DFT results

The recoil ejection of HfCl3 from the surface of initially bare amorphous HfO2, then modified (O replaced by 2 Cl: 5.0 per nm²) (kick along the outward normal to the group HfCl3 as a whole, which has 1 Hf-O and 2 Hf-Cl bonds to the surface and whose Hf lies 1.94 Å below the highest atom, 1.19 nm² cell at 0 K, one trajectory after a recoil of 2.429 eV) was studied in r2SCAN molecular dynamics (remark: may be off, as the trajectory didn't conserve energy well; a learned potential made the glass), where its angle between the HfCl4 velocity and the surface normal at the moment of escape equals 47 degrees, its in-plane translational energy of HfCl4 on leaving the surface equals 0.20 eV, its rovibrational kinetic energy of HfCl4 as it clears the surface equals 0.15 eV, its slab kinetic energy at the moment of HfCl4 escape equals 0.30 eV and its displacement of the most displaced slab atom as the departing HfCl4 clears the surface equals 0.65 angstrom.